Calculated properties

According to DFT (PBEsol), silicon-doped HfO₂ in the polar Pca2_1 phase, Si on 6.25% of cation sites (ε_biax = +1%, (111) film, one Hf₃₀Si₂O₆₄ SQS, monodomain, axes: 1 long, 3 along P (P = 0 in fluorite)) (remark: not checked against measurements) has a piezoelectric constant e33 of -2.15 C/m², a piezoelectric constant e31 of -2.97 C/m², a piezoelectric constant e32 of -1.69 C/m², a piezoelectric constant e15 of -0.73 C/m² and a piezoelectric constant e24 of 0.92 C/m².
According to DFT (PBEsol), wurtzite AlN with Mg on 25% of the cation sites and Ta on 12.5% of the cation sites ((0001) film at -2% biaxial strain, one quasi-random Al30Mg12Ta6N48 cell, single domain) (remark: not checked against measurements) has a piezoelectric constant e33 of 1.56 C/m², a piezoelectric constant e31 of -0.68 C/m², a piezoelectric constant e15 of -0.45 C/m² and a piezoelectric constant e31,f of a clamped film of -1.34 C/m².
At the DFT (LDA) level, the noncentrosymmetric orthorhombic Pca2₁ polymorph of ZrO₂ ((011) film, equibiaxial strain -2%, single domain, long axis labelled 1, polarization axis labelled 3 with its sense taken from the fluorite parent) (remark: not checked against measurements) shows a piezoelectric constant e33 of -2.08 C/m², a piezoelectric constant e31 of -0.78 C/m², a piezoelectric constant e32 of -1.61 C/m², a piezoelectric constant e15 of -0.04 C/m² and a piezoelectric constant e24 of 0.91 C/m².
According to DFT (r2SCAN), Sc-doped wurtzite GaN with Sc on 33.3% of cation sites ((0001) film, -1% biaxial strain, one Ga₃₂Sc₁₆N₄₈ SQS, single-domain) (remark: not checked against measurements) has a piezoelectric constant e33 of 1.31 C/m², a piezoelectric constant e31 of -0.56 C/m², a piezoelectric constant e15 of -0.30 C/m² and a piezoelectric constant e31,f of a clamped film of -1.20 C/m².
At the DFT (r2SCAN) level, wurtzite Al0.67Sc0.33N with Ca on 2.08% of the cation sites and O on 2.08% of the anion sites (stress-free, one quasi-random Al31Sc16CaN47O cell, single domain) (remark: not checked against measurements) shows a piezoelectric constant e33 of 2.58 C/m², a piezoelectric constant e31 of -0.72 C/m², a piezoelectric constant e15 of -0.24 C/m² and a piezoelectric constant e31,f of a clamped film of -2.42 C/m².
At the DFT (r2SCAN) level, La-doped wurtzite Al₀.₆₇Sc₀.₃₃N with La on 8.33% of cation sites ((0001) film, -1% biaxial strain, one Al₂₈Sc₁₆La₄N₄₈ SQS, single-domain) (remark: not checked against measurements) shows a piezoelectric constant e33 of 2.09 C/m², a piezoelectric constant e31 of -0.62 C/m², a piezoelectric constant e15 of -0.49 C/m² and a piezoelectric constant e31,f of a clamped film of -1.71 C/m².
According to DFT (LDA), wurtzite-structure AlN with an overall cation-site B fraction of 16.7% and the dopants filling adjacent cation layers along c in turn (relaxed lattice, Al₄₀B₈N₄₈ simulation cell, single ferroelectric domain) (remark: not checked against measurements) has a piezoelectric constant e33 of 1.74 C/m², a piezoelectric constant e31 of -0.44 C/m², a piezoelectric constant e15 of -0.38 C/m² and a piezoelectric constant e31,f of a clamped film of -0.96 C/m².
According to DFT (PBEsol), hexagonal wurtzite ZnO with 4.17% oxygen deficiency in the form of uncompensated vacancies (relaxed lattice, Zn₄₈O₄₆ simulation cell, single ferroelectric domain) (remark: not checked against measurements) has a piezoelectric constant e33 of 1.17 C/m², a piezoelectric constant e31 of -0.55 C/m², a piezoelectric constant e15 of -0.42 C/m² and a piezoelectric constant e31,f of a clamped film of -1.12 C/m².
At the r2SCAN+rVV10 level, Y-doped wurtzite Al₀.₇₅Sc₀.₂₅N with Y on 8.33% of cation sites ((0001) film, -3% biaxial strain, one Al₃₂Sc₁₂Y₄N₄₈ SQS, single-domain) (remark: not checked against measurements) shows a piezoelectric constant e33 of 1.62 C/m², a piezoelectric constant e31 of -0.80 C/m², a piezoelectric constant e15 of -0.55 C/m² and a piezoelectric constant e31,f of a clamped film of -1.57 C/m².
According to DFT (PBEsol), Sc-doped wurtzite AlN with Sc on 16.7% of cation sites ((0001) film, +1% biaxial strain, one Al₄₀Sc₈N₄₈ SQS, single-domain) (remark: not checked against measurements) has a piezoelectric constant e33 of 2.39 C/m², a piezoelectric constant e31 of -0.69 C/m², a piezoelectric constant e15 of -0.24 C/m² and a piezoelectric constant e31,f of a clamped film of -1.94 C/m².
According to r2SCAN+rVV10, polar orthorhombic (Pca21) ZrO₂ with In on 6.25% of the cation sites and compensating vacancies on 1.56% of the O sites (ε_biax = -2%, (111) film, one Zr₃₀In₂O₆₃ SQS, monodomain, axes: 1 long, 3 along P (P = 0 in fluorite)) (remark: not checked against measurements) has a piezoelectric constant e33 of -1.90 C/m², a piezoelectric constant e31 of -1.10 C/m², a piezoelectric constant e32 of -1.81 C/m², a piezoelectric constant e15 of -0.06 C/m² and a piezoelectric constant e24 of 0.76 C/m².
According to DFT (r2SCAN), La-doped wurtzite AlN with La on 16.7% of cation sites (fully relaxed, single Al₄₀La₈N₄₈ SQS, single domain) (remark: not checked against measurements) has a piezoelectric constant e33 of 1.11 C/m², a piezoelectric constant e31 of -0.57 C/m², a piezoelectric constant e15 of -0.54 C/m² and a piezoelectric constant e31,f of a clamped film of -0.94 C/m².